DFT results

Crystal, Space group, expt., Functional, Shear modulus of elasticity [GPa], Tensile modulus [GPa]
Ag2Ru2O7, Fd-3m, -, r2SCAN+U, 90, 229
alpha-Cs2MoO4, -, -, r2SCAN+U, 7, 20
trigonal SnP2O6F2, "P-3, no. 147", -, r2SCAN, 20, 44
Ta3AlSi5, C2, -, PBEsol, 140, 337
rhombohedral Y-Ni-Ga compound YNi3Ga9, "R32, no. 155", -, r2SCAN+U, 68, 170
Pr2NiO4, Cmce, -, r2SCAN+U, 74, 190
orthorhombic Nb-Ir compound Nb3Ir5, "Amm2, no. 38", -, r2SCAN, 142, 366
chalcopyrite BeCN2, -, -, r2SCAN+rVV10, 309, 709
LiCu3HfS4, P-43m, -, r2SCAN, 27, 70
orthorhombic Bi2Se3, -, "Bi2Se3 (R-3m): Young's modulus = 110.2 GPa (Se-deficient, Bi-rich, c-axis-oriented film on InP(111), nanoindentation)", r2SCAN+rVV10, 10, 29
YNi15Sb4, P4/m, -, r2SCAN, 72, 190
orthorhombic W2Be3Si (tungsten beryllium silicide), "Cmcm, no. 63", -, r2SCAN, 172, 416
Cu7Sn6Bi3, R-3m, -, r2SCAN+rVV10, 32, 85
Bi2Mo3O12, Pba2, -, r2SCAN, 22, 55
hexagonal Er-Sc-Ni compound ErScNi, "P-62m, no. 189", -, r2SCAN, 21, 58
trigonal NaCaZnSiC6, "P3m1, no. 156", -, r2SCAN, 64, 156